Computed values

magnesium aluminium oxide spinel, Cl_i center by r2SCAN with HSE06 band edges (remark: a lower state may be missing; a further charge may be stable; the guest may have taken a host atom's site) → lowest stable charge -1 e
amorphous InGaZnO4 with a low mass density of 4.75 g cm⁻³, O atom (bonded to 2 In and 1 Ga at 1.84 to 2.14 Å), defect-free, quenched sample 7 by r2SCAN (remark: such values missed their lab check; a learned potential made the glass) → quadrupole coupling C_Q of ¹⁷O 4.90 MHz, field-gradient asymmetry η 0.15
otherwise H-terminated GaN(0001), reaction C2H5* → H* + C2H4(g) (β-hydride elimination; the group's β H atom goes to a surface Ga atom that is two bonds from its site) at two neighbouring top atoms (Ga-C2H5 and Ga-H), H on three top atoms in four, 1.05 nm² cell by r2SCAN+rVV10 (remark: not checked against measurements) → activation barrier 1.03 eV, reverse barrier (from the adsorbed products) 0.11 eV, overall barrier (largest rise from any state to a later one, desorption included) 1.75 eV
bare CoSi2(111), ending in a Si-Co-Si trilayer, C atom (bonded to 3 F and C; 2.7 Å above the adsorbate-free surface's top heavy atom) of intact adsorbed hexafluoroacetylacetone (enol), coverage 0.91 per nm² by r2SCAN ΔSCF on r2SCAN+rVV10 geometries (remark: its lab check passed, but had no case like this) → core-level C 1s binding energy (from the Fermi level, calibrated to one measured line) 291.39 eV
HexSH adsorbed on amorphous SiO2 with 4.1 F per nm², coverage 0.69 per nm², intact by HSE06-D3//r2SCAN+rVV10 (remark: not checked against measurements; one small patch, and a learned potential made the glass; the surface is metastable, as it has a lower form) → adsorption energy (negative if bound) -0.77 eV
pristine (101) face of TiO2 in the anatase structure, ordered monolayer of the thiol C18H38S (R-SH → RS* + H*, R = octadecyl, H* on a surface anion), 5.17 molecules per nm², 2 per cell by BEEF-vdW on rev-vdW-DF2 geometries (remark: this kind of calculation missed its lab check; such changes were mostly too negative; not every molecule is bonded to the surface; protons moved, so the layer isn't quite the equation's product) → change in work function on coating (the step in the vacuum level, with no band bending) -1.41 eV
SnMe(NMe2)3 adsorbed on hydroxylated α-Al2O3(0001), with 15.3 bridging OH per nm², coverage 0.73 per nm², intact by HSE06-D3//r2SCAN+rVV10 (remark: not checked against measurements) → adsorption energy (negative if bound) -1.25 eV
monoclinic zirconium oxide [P21/c, No. 14], Fe_Zr center, charge -1, spin 5/2, about C1 symmetry, nucleus: O with 2 Zr at 2.03 to 2.04 Å and 1 Fe at 2.05 Å, 2.05 Å from the atom with the most spin by PBEsol on HSE06 geometries → isotropic ¹⁷O hyperfine coupling a -10.7 MHz, axial ¹⁷O hyperfine coupling b (A∥ = a + 2b) -3.51 MHz, quadrupole coupling eQVzz/h of ¹⁷O -1.18 MHz, net spin on the atom (in its Voronoi cell) 0.144 electrons